r²SCAN+rVV10 with HSE06 band edges gives a native strontium interstitial (Sr_i) in strontium zinc phosphide (Sr2ZnP2) (Ibam, orthorhombic) (growth conditions most conducive to defect formation) (remark: further charges may be stable) an E_f(q = +2, EF = E_VBM) of 1.29 eV, an E_f(q = +1, EF = E_VBM) of 2.58 eV and an E_f(q = 0, EF = E_VBM) of 3.95 eV. r²SCAN gives the (133) surface of Ca4ZrN4 (P-1) (ending in Ca4ZrN4 over Ca4ZrN4) an occupied surface-state level above the bulk VBM of 0.35 eV, a surface LUMO depth below the bulk conduction band minimum of 1.12 eV and a direction-averaged surface stress (tensile positive) of -0.3 N/m. HSE gives Bi2Cu2O2SeTe(102) surface (P4mm, tetragonal) (outermost layer O, subsurface Cu and Te, from the bulk band edges) an electron affinity χ of 4.1 eV. r²SCAN with HSE06 band edges gives As on Si's site in CdZnSi2P4 (I-4) (site 2b at 0 0 0.5) a free-to-bound emission linewidth at 300 K (hole capture in charge state 0) of 0.28 eV. r²SCAN gives a (001)-oriented surface of BaPdSn intermetallic (P21/c, monoclinic) (outermost layer Pd, subsurface BaSn) a surface energy γ of 0.8 J/m2. r²SCAN gives a (010)-oriented surface of gadolinium cobalt silicide (GdCoSi2) (Cmcm, orthorhombic) (outermost layer Si, subsurface Gd) a surface energy γ of 1.7 J/m2. r²SCAN+rVV10 with HSE06 band edges predicts that the sulfur vacancy (V_S) in BiPS4 (Ibca, orthorhombic) (Wyckoff position 16f (0.1, 0.11, 0.5), at the chemical potential limit most favorable to the defect) (remark: further charges may be stable) has an E_f(q = +2, EF = E_VBM) of -1.57 eV, an E_f(q = +1, EF = E_VBM) of -0.13 eV and an E_f(q = 0, EF = E_VBM) of 0.92 eV. PBE0 predicts that a complex of substitutional sulfur on the oxygen site and an interstitial hydrogen atom (S_O–H_i) in monoclinic HfO2 (remark: S_O–H_i(+5) may not be converged; a level of S_O–H_i may be missing) has a (+3/+5) level relative to the valence band maximum of 1.59 eV.